{"formula": "monoclinic Bi3SbTe6", "sg": "Cm, no. 8", "xc": "r²SCAN+D3(BJ)-ATM", "remark": "doubtful: it includes the strain energy of another functional's geometry", "ΔE_f [eV per atom]": -0.22}
{"formula": "WMo", "sg": "Imma", "case": "(010) surface, 6.7 Å film", "xc": "LDA", "remark": "doubtful: it includes the strain energy of another functional's geometry", "E_surf [J/m^2]": 3.68}
{"formula": "monoclinic Ge2STe", "sg": "Cm, no. 8", "case": "(010) surface, 6.0 Å thin film", "xc": "HSE06@PBE", "valence band maximum below the vacuum level [eV]": 4.99}
{"formula": "IrNi3GeSi3", "sg": "Pm", "xc": "PBEsol", "ΔE_f [eV per atom]": -0.56}